First-principles data

- magnesium gallium telluride MgGa$_2$Te$_4$ (I422), at 6 GPa: r2SCAN reflectance at 589 nm 42.22 %, refractive index at 589 nm 4.420, extinction coefficient at 589 nm 1.107, refractive index at 193 nm 1.422, extinction coefficient at 193 nm 2.586
- lead titanium tin oxide PbTi$_2$SnO$_6$ (Amm2): HSE06 calculated smallest direct gap 2.598 eV
- LaYbSe$_2$S (Cmc2$_1$), +0.75% uniaxial strain along [010]: r2SCAN (remark: 4f levels left out) hole mass (harmonic mean over directions) 0.538 m_e, energy relative to the unstrained cell 0.284 meV/atom, uniaxial stress, positive in tension 0.486 GPa
- MnCo4Ga3 (P4/mmm): r2SCAN density of states within about 0.2 eV of the Fermi level 0.367 states/eV per atom, spin polarisation near the Fermi level 25.36 %, largest spin moment on one atom 3.085 μB
- AlCu$_7$ intermetallic (P2/m): BEEF-vdW density of states within about 0.2 eV of the Fermi level 0.275 states/eV per atom
- Ag$_2$AuSn intermetallic (P4/mmm): MACE-MPA-0 (machine-learned potential) (remark: without LO-TO splitting) highest zone-center phonon 120 cm-1
- B$_2$NSb, two-dimensional (2D) nanosheet, +1.5% biaxial strain in its plane: PBEsol lowest optical phonon at the zone centre (negative if imaginary) 129.2 cm⁻¹
- Pd5Cu3 (I4mm), on the lattice of Ag5Cu3: r2SCAN elastic constant C33 116.7 GPa, elastic constant C44 55.72 GPa, Poisson's ratio (Hill average) 0.344, longitudinal speed of sound in a polycrystal 3.798 km/s
- Hf$_5$MoC$_4$N$_2$ (C2/m): PBEsol volume 11.6 Å³/atom
- B$_5$PAs$_3$Sb (R3m), -1% biaxial strain in the (0001) plane: PBEsol (remark: doubtful: the gap is so narrow that the bands may be inverted) hole mass (harmonic mean over directions) 0.298 m_e
- C$_{20}$H$_{12}$F$_2$N$_4$O$_4$ (C2/c): r2SCAN+D3(BJ) (remark: doubtful) hole mass (harmonic mean over directions) 9.224 m_e
- W3MoO12 (I4mm), -1.2% uniaxial strain along [100]: TASK onset of strong absorption (10 per μm) 2.474 eV, reflectance at 589 nm 22.19 %, refractive index at 589 nm 2.778, refractive index at 193 nm 1.236, extinction coefficient at 193 nm 1.237
- LaHI$_2$ (P6$_3$/mmc): rev-vdW-DF2 hole mass (harmonic mean over directions) 2.217 m_e
- Pd$_6$Cd intermetallic (R$\bar{3}$): HSE06 calculated band gap 0.00 eV
- ScTiPt intermetallic (P$\bar{6}$2m): PBEsol density of states within about 0.2 eV of the Fermi level 0.745 states/eV per atom
- ZnAl2O4 spinel (Fd-3m), -0.5% uniaxial strain along [110]: PET-OMat-S (machine-learned potential) energy relative to the unstrained cell 0.221 meV/atom, uniaxial stress, positive in tension -1.435 GPa